Task: estimate the SevenNet-l3i5 (machine-learned potential) result for BaWF6 (Fm-3m) (+2% uniaxial strain along [001]) (remark: without LO-TO splitting).
Answer: highest-frequency Γ mode without LO–TO splitting 589 cm⁻¹

Task: estimate the MACE-MPA-0 (machine-learned potential) result for HgTe2Zn (P-4m2).
Answer: atomic volume 33.3 A^3/atom

Q: What does SOGGA give for GaLiPdTi (F-43m)?
A: The me* is 2.43 m₀.

Q: What does GLLB-SC give for Sb2SnSe5 (P1) (remark: doubtful)?
A: The hole effective mass (harmonic mean over directions) is 1.199 m₀.

Task: estimate the PBEsol result for Ba2Ca2AgAu3Bi4 (Cm).
Answer: atomic volume 28.3 A^3/atom

Task: estimate the OFR2 result for C4GePb5 (I-4m2) (+0.5% isotropic strain within the (001) plane).
Answer: density of states N(E) averaged over approximately EF ± 0.2 eV 0.141 states/eV per atom

Q: What does PBEsol give for CsCl-type AuY?
A: The frequency of the highest optical mode at Γ in the computed cell is 160.9 cm⁻¹, the Poisson's ratio from the Hill-averaged bulk and shear moduli is 0.342, the longitudinal sound velocity vl (polycrystalline) is 3.650 km s⁻¹, the transverse sound velocity vt of the polycrystalline aggregate is 1.790 km s⁻¹ and the ΘD (elastic) is 212.6 K.

Q: What does EAM (force field) give for L12 Ni3Ti?
A: The longitudinal sound velocity vl (polycrystalline) is 5.386 km s⁻¹, the transverse sound velocity vt of the polycrystalline aggregate is 2.807 km s⁻¹ and the ΘD (elastic) is 406.2 K.

Task: estimate the PET-OMat-S (machine-learned potential) result for Au2MgMnN2Pd4 (I4/mmm) (remark: not the ground state).
Answer: bulk elastic modulus 148 GPa

Task: estimate the r2SCAN result for BCu4Mg2Sc2 (I4/mmm).
Answer: ρ_calc 4.880 g/cc, mean distance to the closest neighbouring atom 2.233 Å, lattice parameter along the a axis 6.151 Å, lattice constant c 7.258 Å and mean radius of the first coordination shell around the copper site 1.973 Å

Task: estimate the TM result for NaSnN (P63mc) (remark: doubtful: it includes the strain energy of another functional's geometry).
Answer: E_f -0.21 eV/atom

Q: What does PBEsol give for Ge2Mo (Fddd) (remark: doubtful: it relaxed to a cell whose proportions differ from the given one's by over 8%)?
A: The density of states N(E) averaged over approximately EF ± 0.2 eV is 0.389 states/eV per atom, the free-carrier plasma energy averaged over all directions is 2.708 eV and the ⟨ρλ⟩ (orientational average) is 23.91 10⁻¹⁶ Ω m².